First-principles data

In3LiP2Te2 (P-4m2) was studied in HSE06, where its calculated lowest direct bandgap equals 1.501 eV.
Within vdW-DF-cx, beta-Cu2BaS2 ([110] axis strained uniaxially by -0.75%) is found to have a calculated lowest direct bandgap of 0.448 eV. Measurements on unstrained Cu2BaS2 (α, Pnma) find a band gap of 2.3 eV.
AlKTe2 (C2/c) was studied in DD-r²SCANH, where its calculated lowest direct bandgap equals 3.722 eV.
ZrHf2GeO8 (I-42m) was studied in HSE06, where its calculated lowest direct bandgap equals 6.146 eV.